DFT results

With r2SCAN+rVV10, we obtain for a Hf atom (bonded to 4 Cl, and to O of the surface) of intact adsorbed HfCl4 on Ir(111), with a quarter layer of O in fcc hollows (2×2) (coverage 0.98 per nm²) a minimum Hf–Cl bond length of 2.31 Å, a maximum Hf–Cl bond length of 2.54 Å, an adsorbate–substrate bond distance d(Hf–O) of 2.12 Å and a height along the surface normal, measured from the adsorbate-free slab's topmost heavy atom of 1.6 Å.
Calculations on a Hf atom (in Cl3Hf; bonded to 3 Cl, and to 2 N of the surface) of the adsorbed product of the step N-H* + HfCl4 → N-HfCl3* + HCl on GaN(101̄0) with one NH₂ on each surface Ga atom and one H on each surface N atom (surface coverage 1.01 nm⁻²) with r2SCAN+rVV10 (remark: the product may have lower forms) yield a minimum Hf–Cl bond length of 2.35 Å, a maximum Hf–Cl bond length of 2.45 Å, a closest Hf–N contact distance to the surface of 1.94 Å, a longest Hf–N(surf) bond length of 2.29 Å and a height along the surface normal, measured from the adsorbate-free slab's topmost heavy atom of 1.3 Å.
With r2SCAN+rVV10, we obtain for a Hf atom (in Cl3Hf; bonded to 3 Cl, and to 3 Rh of the surface) of the adsorbed product of the step HfCl4 → HfCl3* + Cl* on bare Rh(111) slab (surface coverage 1.01 nm⁻²) (remark: the product may have lower forms) a minimum Hf–Cl bond length of 2.33 Å, a maximum Hf–Cl bond length of 2.41 Å, a closest Hf–Rh contact distance to the surface of 2.46 Å, a longest Hf–Rh(surf) bond length of 2.89 Å and a height along the surface normal, measured from the adsorbate-free slab's topmost heavy atom of 2.2 Å.
Calculations on a Hf atom (in Cl3Hf; bonded to 3 Cl, and to O of the surface) of the adsorbed product of the step O-H* + HfCl4 → O-HfCl3* + HCl on α-cristobalite SiO2(101) with 2.4 OSiMe3 and 2.4 OH per nm² (coverage 0.61 per nm²) with r2SCAN+rVV10 (remark: one of several forms of this termination; the product may have lower forms) yield a minimum Hf–Cl bond length of 2.30 Å, a maximum Hf–Cl bond length of 2.34 Å, an adsorbate–substrate bond distance d(Hf–O) of 1.91 Å and a height along the surface normal, measured from the adsorbate-free slab's topmost heavy atom of -1.6 Å.
With r2SCAN+rVV10, we obtain for a Hf atom (bonded to 4 Cl, and to 2 O of the surface) of intact adsorbed HfCl4 on amorphous HfO2 with 6.7 OH per nm² (coverage 0.84 per nm²) (remark: one small patch, and a learned potential made the glass) a minimum Hf–Cl bond length of 2.37 Å, a maximum Hf–Cl bond length of 2.51 Å, a closest Hf–O contact distance to the surface of 2.13 Å, a longest Hf–O(surf) bond length of 2.15 Å and a height along the surface normal, measured from the adsorbate-free slab's topmost heavy atom of 0.4 Å.
Calculations on a Hf atom (bonded to 4 Cl, and to 2 O of the surface) of intact adsorbed HfCl4 on clean monoclinic ZrO₂(1̄11) slab (surface coverage 0.75 nm⁻²) with r2SCAN+rVV10 (remark: partly dissociated, with a bond stretched by over 18%) yield a minimum Hf–Cl bond length of 2.34 Å, a maximum Hf–Cl bond length of 2.74 Å, a closest Hf–O contact distance to the surface of 1.99 Å, a longest Hf–O(surf) bond length of 2.10 Å and a height along the surface normal, measured from the adsorbate-free slab's topmost heavy atom of 1.3 Å.
With r2SCAN+rVV10, we obtain for a Hf atom (in Cl3Hf; bonded to 3 Cl, and to 2 O of the surface) of the adsorbed product of the step O-H* + HfCl4 → O-HfCl3* + HCl on OH-terminated bixbyite Y₂O₃(111) with a bridging OH density of 3.1 nm⁻² (surface coverage 0.52 nm⁻²) (remark: the product may have lower forms) a minimum Hf–Cl bond length of 2.41 Å, a maximum Hf–Cl bond length of 2.59 Å, a closest Hf–O contact distance to the surface of 1.91 Å, a longest Hf–O(surf) bond length of 1.94 Å and a height along the surface normal, measured from the adsorbate-free slab's topmost heavy atom of 1.2 Å.
Calculations on a Hf atom (bonded to 4 Cl, and to 2 N of the surface) of intact adsorbed HfCl4 on Si₃N₄ (amorphous, 4.3 NH₂ + 4.3 NH per nm²) (surface coverage 0.86 nm⁻²) with r2SCAN+rVV10 (remark: one small patch, and a learned potential made the glass; the surface is metastable, as it has a lower form) yield a minimum Hf–Cl bond length of 2.34 Å, a maximum Hf–Cl bond length of 2.45 Å, a closest Hf–N contact distance to the surface of 2.32 Å, a longest Hf–N(surf) bond length of 2.36 Å and a height along the surface normal, measured from the adsorbate-free slab's topmost heavy atom of 0.8 Å.
With r2SCAN+rVV10, we obtain for a Hf atom (bonded to 4 Cl, and to 3 Al of the surface) of intact adsorbed HfCl4 on bare Al(111) slab (surface coverage 0.91 nm⁻²) a minimum Hf–Cl bond length of 2.35 Å, a maximum Hf–Cl bond length of 2.55 Å, a closest Hf–Al contact distance to the surface of 2.91 Å, a longest Hf–Al(surf) bond length of 3.23 Å and a height along the surface normal, measured from the adsorbate-free slab's topmost heavy atom of 2.5 Å.
Calculations on a Hf atom (in Cl3Hf; bonded to 3 Cl, and to 2 O of the surface) of the adsorbed product of the step O-H* + HfCl4 → O-HfCl3* + HCl on hydroxylated rutile SnO2(110), with 4.7 terminal OH and 4.7 bridging OH per nm² (coverage 0.78 per nm²) with r2SCAN+rVV10 (remark: the product may have lower forms) yield a minimum Hf–Cl bond length of 2.32 Å, a maximum Hf–Cl bond length of 2.49 Å, a closest Hf–O contact distance to the surface of 1.89 Å, a longest Hf–O(surf) bond length of 2.15 Å and a height along the surface normal, measured from the adsorbate-free slab's topmost heavy atom of 1.4 Å.
With r2SCAN+rVV10, we obtain for a Hf atom (in Cl3Hf; bonded to 3 Cl, and to 2 F and O of the surface) of reacted HfCl4 (split into Cl3Hf (on F, O and Zn) and Cl (on Zn)) on fluorinated wurtzite ZnO(10-10), with 11.9 F per nm² (surface coverage 0.75 nm⁻²) (remark: the surface is metastable, as it has a lower form; other products may be lower) a minimum Hf–Cl bond length of 2.33 Å, a maximum Hf–Cl bond length of 2.70 Å, a closest Hf–F contact distance to the surface of 1.94 Å, a longest Hf–F(surf) bond length of 2.09 Å, an adsorbate–substrate bond distance d(Hf–O) of 2.10 Å and a height along the surface normal, measured from the adsorbate-free slab's topmost heavy atom of 0.3 Å.